First-principles data

Q: What does rev-vdW-DF2 give for 6L WSe2 (AbA/BcB/CaC/AbA/BcB/AbA) (stacking notation starts at the bottom, capitals mark anions) (remark: not checked against measurements; sensitive to the choice of valence shells)?
A: The interlayer binding energy per van der Waals gap is 22.50 meV/Å^2.